{"compound": "Rb₂AgNbSe₄", "space_group": "Fddd, No. 70", "system": "(100) facet, 6.0 Å thin film", "method": "HSE06", "computed E_g^dir [eV]": 1.057}
{"compound": "Cu₂GaBSeS₃", "space_group": "Cc, No. 9", "method": "PET-MAD-S 1.6 (machine-learned potential)", "incompressibility [GPa]": 83}
{"compound": "BaScAuSe3", "space_group": "Cmcm", "system": "Pb substituting for Ba, 1 in 6", "method": "DD-RSH-CAM+SOC", "computed largest spacing between adjacent energy levels near the Fermi level [eV]": 1.306, "computed energy of the lowest unoccupied state relative to the highest occupied state [eV]": 1.306}
{"compound": "BaThP2O8", "space_group": "C2/c", "system": "neutral Th vacancy, 48-atom cell", "method": "mTASK", "total spin moment per cell [Bohr magnetons]": 3.957, "maximum local spin moment [Bohr magnetons]": 0.615}